r2SCAN meta-GGA run on monazite-type SrSeO4 finished: r2SCAN-BTE κ_l ∥ a at 300 K = 1.73 W/m·K, phonon thermal conductivity along b at 300 K from r²SCAN Boltzmann transport calculations = 1.51 W/m·K, κ_L along c at 300 K (r2SCAN-BTE) = 1.59 W/m·K, phonon MFP at 50% of cumulative κ_L at 300 K from the Boltzmann transport equation with r2SCAN = 8.2 nm, average LTC at 300 K excluding isotope scattering, from r2SCAN Boltzmann transport calculations = 1.55 W/m·K, fractional four-phonon contribution to the inverse lifetime of heat-carrying phonons at 300 K from Boltzmann transport theory at the r2SCAN level = 20.0 %
Boltzmann equation in r²SCAN+U run on Ca2VO3 (C2/m, monoclinic), temperature: 300, grain: 20 finished: mean relative phonon linewidth at 300 K (BTE, r2SCAN+U) = 0.97 %